DFT results

Calculations on SrYPd2 (0 0 1) (space group Amm2) (sites: 2) with RPA, on RPBE's structures yield a RPA adsorption energy of H of -0.25 eV, a CO adsorption energy (RPA) of -0.88 eV and an E_ads(H) − E_ads(CO) (RPA) of 0.63 eV.
With r2SCAN, we obtain for Mn3C2 (11-23) (space group R-3c) a surface energy γ of 1.9 J/m2.
With r²SCAN+rVV10, we obtain for Sr4Bi2O (space group I4mm) an atomic volume of 31 Å³/atom.
Calculations on Mg2CdTe3 (1 0 1) (space group Cc) with r2SCAN yield a surface energy γ of 0.3 J/m2.
With r2SCAN, we obtain for Ta2ZnGa2Al3 (1 1 0) (space group P-4m2) a surface energy γ of 1.8 J/m2.
Calculations on the (1 1 0) surface of ferropseudobrookite (iron dititanate) (on: cation, u: Fe 1) with r²SCAN+U with 1 eV on Fe yield an E_ads(CO) on a metal or metalloid ion of -0.43 eV.
When ZnSiAs2 (I-42d) is measured, the smallest direct gap is 2.13 eV (chalcopyrite, 298 K) and the density is 4.69 g/cm³ (chalcopyrite, pycnometric). With HSE06, we obtain for chalcopyrite zinc silicon arsenide (space group I-42d) a calculated minimum direct band gap of 1.79 eV, a mass density of 4.66 g/cm3 and an E_hull (compound itself excluded from the hull) of -92 meV atom⁻¹.
Calculations on Zr12Sn3MoO32 (space group I-43m) with r2SCAN (remark: the magnetic order is undecided) yield a net magnetic moment μ of 0.0 μB per atom.
Calculations on the (110) surface of PdSi64 (space group P-43m) with r2SCAN (remark: may be polar) yield a surface energy γ of 1.6 J/m2.
With r2SCAN, we obtain for the (201) surface of LaNi4Si (space group Cmmm) (no spin) a workfunction of 3.7 eV.
With the study of doping limits (r²SCAN+rVV10, against HSE06's band edges), we obtain for CaIn2Se4 (space group R-3m) a p-type doping limit above the VBM of 0.96 eV and an EC − EF at the n-type doping limit of -1.11 eV.
Calculations on Zr15TaO32 (space group P1) with PBE0 yield an E_f of -3.5 eV atom⁻¹.
Calculations on Y3ZrN4 (space group Cmmm) with r²SCAN+rVV10 yield a shear elastic modulus of 146 GPa and a Young's modulus of elasticity of 352 GPa.
Calculations on SrCaCrNbO6 (space group Pc) with r2SCAN yield a mass density of 5.16 g/cm3, an E_hull (compound itself excluded from the hull) of 14 meV atom⁻¹ and an E_coh per atom of 6.15 eV atom⁻¹.
Calculations on Fe3ZnC (10-11) (space group R-3m) with r2SCAN yield an adsorption energy of the undissociated NH3 molecule with the r²SCAN meta-GGA of -0.93 eV.
With r2SCAN, we obtain for V4Fe5Zn (0 0 1) (space group P4/mmm) an E_ads(F) from r2SCAN of -1.373 eV.